Simulation summary

A Zn atom (bonded to 4 O; 3.82 Å from the defect) at an O vacancy holding one H (charge -1; as H on metal; the missing O was bonded to 1 In, 1 Ga and 2 Zn; nearest metals Zn at 1.6 Å, In at 1.6 Å, Zn at 2.1 Å, Zn at 2.4 Å and Ga at 2.9 Å) in amorphous In-Ga-Zn-O (In:Ga:Zn = 1:1:4) was studied in LAK on r2SCAN geometries (remark: such values missed their lab check; a learned potential made the glass; it may ionize in a larger cell; metals trap two of the electrons, and in HSE06 such forms are almost never as stable as charge +1), where its C_Q(⁶⁷Zn) equals -15.3 MHz.
Within DFT-r2SCAN, a Zn atom (bonded to 4 O; 3.89 Å from the defect) at an O vacancy (charge +2; the missing O was bonded to 1 In, 1 Ga and 1 Zn; nearest metals Ga at 2.3 Å, Zn at 2.4 Å, In at 2.5 Å, Ga at 2.7 Å and Zn at 3.2 Å) in amorphous In-Ga-Zn-O (In:Ga:Zn = 1:3:6) (remark: such values missed their lab check; a learned potential made the glass) is found to have a C_Q(⁶⁷Zn) of 13.0 MHz and an electric field gradient asymmetry parameter of 0.38.
Within DFT-r2SCAN, a Zn atom (bonded to 4 O; 3.64 Å from the defect) at an O vacancy (charge +2; the missing O was bonded to 1 In, 1 Ga and 2 Zn; nearest metals Zn at 2.3 Å, In at 2.7 Å, Zn at 2.7 Å, Ga at 2.9 Å and Ga at 3.3 Å) in amorphous In-Ga-Zn oxide (In:Ga:Zn = 3:1:2) (remark: such values missed their lab check; a learned potential made the glass) is found to have a C_Q(⁶⁷Zn) of -18.5 MHz and an electric field gradient asymmetry parameter of 0.49.
A Zn atom (neighbours O at 1.92, 1.95 and 2.06 Å; H at 1.73 Å; nearest metal Zn at 2.83 Å; 1.73 Å from the defect) at an O vacancy holding one H (charge +1; as H on metal; the missing O was bonded to 3 In and 1 Zn; nearest metals Zn at 2.0 Å, In at 2.2 Å, In at 2.2 Å, In at 2.7 Å and Zn at 3.3 Å) in amorphous indium-zinc oxide (1:1 In:Zn) was studied in LAK on r2SCAN geometries (remark: such values missed their lab check; a learned potential made the glass), where its C_Q(⁶⁷Zn) equals 19.5 MHz and its electric field gradient asymmetry parameter equals 0.74.
A Zn atom (bonded to 3 O; 2.52 Å from the defect) at interstitial H (charge -1; as a hydroxyl; nearest metals Zn at 2.5 Å, Zn at 2.5 Å, Zn at 3.2 Å, Ga at 3.6 Å and In at 3.6 Å) in InGaZnO4 in a low-density amorphous state at 4.75 g/cm³ was studied in DFT-r2SCAN (remark: such values missed their lab check; a learned potential made the glass; metals trap two of the electrons, and in HSE06 such forms are almost never as stable as charge +1), where its C_Q(⁶⁷Zn) equals 25.4 MHz and its electric field gradient asymmetry parameter equals 0.34.
A Zn atom (bonded to 4 O; 3.89 Å from the defect) at an O vacancy (charge +2; the missing O was bonded to 2 In and 1 Zn; nearest metals Zn at 2.0 Å, In at 2.4 Å, In at 2.5 Å, In at 3.4 Å and In at 3.5 Å) in amorphous In-Ga-Zn-O (In:Ga:Zn = 5:1:3) was studied in HSE06 on r2SCAN geometries (remark: such values missed their lab check; a learned potential made the glass), where its C_Q(⁶⁷Zn) equals 18.5 MHz.
A Zn atom (bonded to 4 O; 2.90 Å from the defect) at interstitial H (charge -1; as a hydroxyl; nearest metals Ga at 2.4 Å, Ga at 2.4 Å, Zn at 2.9 Å, Ga at 2.9 Å and Ga at 3.3 Å) in amorphous gallium-zinc oxide (5:1 Ga:Zn) was studied in LAK on r2SCAN geometries (remark: such values missed their lab check; a learned potential made the glass; metals trap two of the electrons, and in HSE06 such forms are almost never as stable as charge +1; the sign means little, as η is near 1), where its C_Q(⁶⁷Zn) equals 8.0 MHz.
A Zn atom (bonded to 4 O; 3.45 Å from the defect) at an O vacancy holding one H (charge +1; as H on metal; the missing O was bonded to 2 In and 2 Zn; nearest metals In at 2.1 Å, Zn at 2.2 Å, In at 2.5 Å, Zn at 2.7 Å and Zn at 2.7 Å) in amorphous indium-zinc oxide (1:3 In:Zn) was studied in DFT-r2SCAN (remark: such values missed their lab check; a learned potential made the glass), where its C_Q(⁶⁷Zn) equals -4.4 MHz and its electric field gradient asymmetry parameter equals 0.70.
A Zn atom (bonded to 4 O at 1.89 to 2.22 Å) in amorphous In-Ga-Zn-O (In:Ga:Zn = 2:2:1) (sample 2, generated by quenching, no defect introduced) was studied in LAK on r2SCAN geometries (remark: such values missed their lab check; a learned potential made the glass), where its C_Q(⁶⁷Zn) equals 23.8 MHz.
A Zn atom (bonded to 4 O; 3.55 Å from the defect) at interstitial H (charge +1; as a hydroxyl; nearest metals Zn at 2.4 Å, Zn at 2.4 Å, Zn at 2.4 Å, Zn at 2.5 Å and Zn at 2.5 Å) in amorphous indium-zinc oxide (1:5 In:Zn) was studied in LAK on r2SCAN geometries (remark: such values missed their lab check; a learned potential made the glass; the sign means little, as η is near 1), where its C_Q(⁶⁷Zn) equals -14.9 MHz.
A Zn atom (bonded to 4 O; 2.58 Å from the defect) at interstitial H (charge -1; as a hydroxyl; nearest metals Zn at 2.3 Å, Zn at 2.5 Å, Zn at 2.6 Å, In at 2.9 Å and Zn at 2.9 Å) in amorphous In-Ga-Zn-O (In:Ga:Zn = 1:1:2) was studied in DFT-r2SCAN (remark: such values missed their lab check; a learned potential made the glass; it may ionize in a larger cell; metals trap two of the electrons, and in HSE06 such forms are almost never as stable as charge +1; includes a lasting rearrangement of the glass), where its C_Q(⁶⁷Zn) equals -30.5 MHz and its electric field gradient asymmetry parameter equals 0.56.
A Zn atom (bonded to 5 O at 2.02 to 2.24 Å) in amorphous In-Ga-Zn-O (In:Ga:Zn = 5:1:6) (sample 2, generated by quenching, no defect introduced) was studied in r2SCAN with semicore states (remark: such values missed their lab check; a learned potential made the glass), where its C_Q(⁶⁷Zn) equals 19.3 MHz.